Ag3Hf3Hg2MgTi3 (Cmm2, #35), ε_[010] = +1%, uniaxial by r²SCAN => calculated band gap 0.0 eV
INaO2 (C2/c, #15) by PBEsol => CBM effective mass 0.55 m₀
LiNaTe2Zn (P3m1, #156), biaxially strained by -1.5% in the (0001) plane by PBEsol => calculated band gap 0.9 eV
Co5P5Ta4 (I-4, #82), at a pressure of 4 GPa by TASK => calculated band gap 1.4 eV